Calculated properties

According to DFT (PBEsol), PbGeSTe (space group R3m) has a bulk modulus of 42 GPa. At the PET-OMat-S (machine-learned potential) level, CoFeNi₂ (space group P-3m1) shows a volume of 11 Å³/atom. At the DFT (PBE) level, Na₈S₃Se (space group Pm-3m) shows a shear modulus (Hill average) of 17.24 GPa, a Young's modulus (Hill average) of 42.64 GPa, an elastic constant C11 of 51.09 GPa, an elastic constant C12 of 14.96 GPa and an elastic constant C44 of 16.71 GPa. According to DFT (PBEsol), FeMn (space group Pm-3m) (-3% uniaxial strain along [111]) has a density of states within about 0.2 eV of the Fermi level of 1.142 states/eV per atom, a mean Fermi velocity of 3.046 10⁵ m/s, a spin polarisation near the Fermi level of 53.37 %, a largest spin moment on one atom of 1.584 μB, an energy relative to the unstrained cell of 13.43 meV/atom and a uniaxial stress, positive in tension of -13.96 GPa. At the DFT (PBEsol) level, Fe3NiB4 (space group Imm2) (-2% uniaxial strain along [001]) shows a volume of 8 Å³/atom. At the MACE-MPA-0 (machine-learned potential) level, Ge₇Si₄Sn₃ (space group R3m) (R3m order with 14% unlike pairs) shows a volume of 25 Å³/atom. At the r2SCAN meta-GGA level, TiN (space group Fm-3m) (on the lattice of HfN) (remark: without LO-TO splitting) shows a highest zone-center phonon frequency of 317 cm-1. At the DFT (PBEsol) level, InGaZnO4 (space group R3m) shows a lowest optical phonon at the zone centre (negative if imaginary) of 87.02 cm⁻¹.